1. Mn3FeCoGe3 (P6322): MACE-MPA-0 (machine-learned potential) enthalpy of formation -0.14 eV/atom